DFT (PBEsol) gives interstitial oxygen in the asymmetric Σ75 52.2° grain boundary (3 -4 0)/(2 -11 10) of body-centred cubic tungsten (site ranked 1 of 117 by stability with a machine-learned interatomic potential (1 = most stable), 0.66 solute atoms/nm²) (remark: not checked against measurements) a segregation energy E_seg, referenced to the lowest-energy site in bulk W (negative means segregation is favorable) of -3.58 eV.